First-principles data

According to DFT-r2SCAN, BeH2 (Pnma) has a theoretical weight loss on complete H2 release of 18.28 %.